DFT results

| formula | space group | system | method | remark | result |
|---|---|---|---|---|---|
| orthorhombic sodium zinc bromide Na₂ZnBr₄ | Pnma, orthorhombic | -1.6% (001) biaxial strain | PET-OMat-S (machine-learned potential) | - | energy relative to the unstrained cell 1.088 meV/atom; mean in-plane stress, positive in tension -0.356 GPa |
| rhombohedral EuSrAsI | R3m, rhombohedral | under +6.75% shear between [11̄00] and [0001] | PET-OMat-S (machine-learned potential) | - | energy relative to the unstrained cell 9.250 meV/atom; shear stress 1.298 GPa |
| monoclinic YScSi₂O₇ | C2, monoclinic | +1.5% (001) biaxial strain | PET-OMat-S (machine-learned potential) | - | energy relative to the unstrained cell 3.577 meV/atom; mean in-plane stress, positive in tension 3.067 GPa |
| alpha-lithium iodate | - | uniaxially strained by +1% along [0001] | PET-OMat-S+D3(BJ) (machine-learned potential) | - | energy relative to the unstrained cell 0.203 meV/atom; uniaxial stress, positive in tension 0.510 GPa |
| Pt3Al7 | Im-3m | -1% biaxial strain in the (110) plane | MEAM (force field) | doubtful: the cells may differ in a second way, such as a distortion that only some of them made, so their differences needn't come from the stated change | energy relative to the unstrained cell -94.06 meV/atom; mean in-plane stress, positive in tension 2.231 GPa |
| orthorhombic ordered SnS₀.₅Se₀.₅ | Amm2, orthorhombic | -1.5% (001) biaxial strain | rev-vdW-DF2 | - | energy relative to the unstrained cell 4.820 meV/atom; mean in-plane stress, positive in tension -2.012 GPa |
| GeSi4C5 | I-4m2 | +2.4% biaxial strain in the (001) plane | PET-OMat-S (machine-learned potential) | - | energy relative to the unstrained cell 14.52 meV/atom; mean in-plane stress, positive in tension 8.797 GPa |
| trigonal titanium(IV) oxide | P3₂21, trigonal | -0.75% (0001) biaxial strain | PBEsol | - | energy relative to the unstrained cell 0.562 meV/atom; mean in-plane stress, positive in tension -0.505 GPa |
| SrPbZrTiO6 | P4mm | +3% uniaxial strain along [001] | PBEsol | - | energy relative to the unstrained cell 2.783 meV/atom; uniaxial stress, positive in tension 2.151 GPa |
| HfPt₂SSe₅ | - | sheet, uniaxial strain ε_xx = +2%, x ∥ shortest lattice vector | PBE | - | energy relative to the unstrained cell 3.246 meV/atom; uniaxial stress, positive in tension 1.419 N/m |
| monoclinic Ti₃CN₂ | P2₁/m, monoclinic | -3% biaxial strain parallel to (001), zero out-of-plane strain | GFN1-xTB (tight binding) | - | energy relative to the unstrained cell 31.09 meV/atom; mean in-plane stress, positive in tension -19.67 GPa |
| trigonal ordered In₀.₅Al₀.₅N | P3m1, trigonal | uniaxially strained by +1.5% along [0001] | MACE-MPA-0 (machine-learned potential) | - | energy relative to the unstrained cell 2.759 meV/atom; uniaxial stress, positive in tension 4.485 GPa |
| monoclinic ordered GaP₀.₃₇₅As₀.₆₂₅ | P2, monoclinic | uniaxially strained by -2.25% along [100] | CHGNet 0.3.0 (machine-learned potential) | - | energy relative to the unstrained cell 1.121 meV/atom; uniaxial stress, positive in tension -0.715 GPa |
| tetragonal Ti-W-Zn compound TiWZn₆ | P4/mmm, tetragonal | +3% biaxial strain parallel to (001), zero out-of-plane strain | LDA | doubtful | energy relative to the unstrained cell 23.37 meV/atom |
| trigonal carborundum | P3m1, trigonal | under +1.12% shear between [0001] and [11̄00] | LDA | - | energy relative to the unstrained cell 0.649 meV/atom; shear stress 1.835 GPa |
| cubic red copper oxide | Pn3̄m, cubic | +1.2% (110) biaxial strain | MACE-MPA-0 (machine-learned potential) | - | energy relative to the unstrained cell 0.519 meV/atom; mean in-plane stress, positive in tension 0.521 GPa |
| LaBiO3 | R3c | +1% uniaxial strain along [0001] | SevenNet-l3i5+D3(BJ) (machine-learned potential) | - | energy relative to the unstrained cell 0.230 meV/atom; uniaxial stress, positive in tension 0.434 GPa |
| hexagonal Mg-Ti compound Mg₇Ti | P6̄m2, hexagonal | +1.5% biaxial strain parallel to (0001), zero out-of-plane strain | SevenNet-l3i5 (machine-learned potential) | - | energy relative to the unstrained cell 3.056 meV/atom; mean in-plane stress, positive in tension 1.432 GPa |
| orthorhombic nickel digermanide | Cmce, orthorhombic | +2% biaxial strain parallel to (001), zero out-of-plane strain | SevenNet-0 (machine-learned potential) | - | energy relative to the unstrained cell 8.386 meV/atom; mean in-plane stress, positive in tension 4.174 GPa |
| monoclinic ordered Hf₀.₅Ti₀.₅NbC₂ | C2/m, monoclinic | -1% (100) biaxial strain | MACE-MPA-0 (machine-learned potential) | - | energy relative to the unstrained cell 4.033 meV/atom; mean in-plane stress, positive in tension -5.751 GPa |
| triclinic MgH₂MoO₅ | P1̄, triclinic | uniaxially strained by -1% along [001] | PBE | - | energy relative to the unstrained cell 0.457 meV/atom; uniaxial stress, positive in tension -0.909 GPa |
| HfTiO4 | Pmmm | +6.75% shear strain between [100] and [010] | PET-MAD-S 1.6 (machine-learned potential) | - | energy relative to the unstrained cell 18.72 meV/atom; shear stress 7.722 GPa |
| Pb2ZrTiO6 | Pmm2 | +1.5% biaxial strain in the (010) plane | MACE-MPA-0 (machine-learned potential) | doubtful: it relaxed to a cell whose proportions differ from the given one's by over 8% | energy relative to the unstrained cell 2.292 meV/atom; mean in-plane stress, positive in tension 1.600 GPa |
| monoclinic In₃PAsSb | Cm, monoclinic | +2.25% (001) biaxial strain | PBE+D3(BJ) | - | energy relative to the unstrained cell 7.390 meV/atom; mean in-plane stress, positive in tension 1.766 GPa |
| tetragonal K2SnCl6 | P4/mnc | +3% uniaxial strain along [001], other dimensions held | PBE | - | energy relative to the unstrained cell 0.922 meV/atom; uniaxial stress, positive in tension 0.470 GPa |
| AgCuAl2 | P2/m | +1.2% biaxial strain in the (001) plane | PET-OMAD-S (machine-learned potential) | - | energy relative to the unstrained cell 2.141 meV/atom; mean in-plane stress, positive in tension 1.893 GPa |
| orthorhombic ordered W₀.₅Mo₀.₅O₃ | Amm2, orthorhombic | under +1.2% shear between [100] and [010] | PBE | - | energy relative to the unstrained cell 0.403 meV/atom; shear stress 0.698 GPa |
| tetragonal strontium aluminum tantalate | P4/mmm, tetragonal | +1.5% biaxial strain parallel to (001), zero out-of-plane strain | SevenNet-l3i5 (machine-learned potential) | - | energy relative to the unstrained cell 7.202 meV/atom; mean in-plane stress, positive in tension 5.989 GPa |
| rhombohedral ordered Mg₀.₅Cd₀.₅Sn₀.₅Ge₀.₅O₃ | R3, rhombohedral | +1.5% (0001) biaxial strain | PET-OMat-S (machine-learned potential) | - | energy relative to the unstrained cell 5.234 meV/atom; mean in-plane stress, positive in tension 4.840 GPa |
| orthorhombic lanthanum dititanate | Cmc2₁, orthorhombic | -0.5% (010) biaxial strain | PBEsol | - | energy relative to the unstrained cell 0.747 meV/atom; mean in-plane stress, positive in tension -1.850 GPa |
| GeS2 | - | sheet, +1.5% uniaxial strain in its plane, at right angles to a shortest lattice vector | r²SCAN | - | energy relative to the unstrained cell 2.318 meV/atom; uniaxial stress, positive in tension 1.260 N/m |
| rhombohedral lithium silver fluoride Li₄AgF₅ | R3̄m, rhombohedral | +1% (0001) biaxial strain | PBE | - | energy relative to the unstrained cell 0.733 meV/atom; mean in-plane stress, positive in tension 1.421 GPa |